DFT results

Calculations on the etch step (*Si)2(*SiF)SiF + NH3(g) → (*Si)2(*SiF)Si(NH2) + HF(g) (NH3 replacing F) on F-Si(100) surface (2×1, 1 F on each dimer atom) (lateral cell size: 1.18 nm²) with rev-vdW-DF2//r²SCAN+rVV10 (remark: r2SCAN+rVV10 missed its lab check on barriers) yield a barrier height ΔE‡ above the adsorbed pre-reaction complex of 0.56 eV, a transition state energy ETS referenced to the free reactants of 0.02 eV, a reverse barrier from an intermediate of 0.41 eV and an overall activation barrier including desorption (largest uphill energy difference from any state to a later one) of 1.03 eV.
With optB88-vdW//r²SCAN+rVV10, we obtain for the reaction Ge-H* + Si2H6 → Ge-SiH3* + SiH4 on hydrogen-passivated Si0.5Ge0.5(100)-(2×1) surface with a single H on every dimer atom (1.22 nm² periodic slab model) (remark: r2SCAN+rVV10 missed its lab check on barriers; one random arrangement of the alloy) a barrier height measured from the adsorbed state of 2.13 eV and a ΔETS (vs. separated reactants) of 1.67 eV.
With optB88-vdW//r²SCAN+rVV10, we obtain for the reaction O-H* + Ru(PhEt)(Et-chd) → O-Ru(Et-chd)(PhEt·H)* (Ru(PhEt)(Et-chd) = (1-ethyl-1,4-cyclohexadiene)(ethylbenzene)ruthenium) on a-SiO2 slab with 4.1 surface OH per nm² (1.45 nm² periodic slab model) (remark: r2SCAN+rVV10 missed its lab check on barriers; a lower path may exist; an approximate top, which may be no true saddle; one patch of a glass that a learned potential made; the adsorbed and transition states count from slightly different forms of the surface; the slab has a lower form) a barrier height measured from the adsorbed state of 1.17 eV.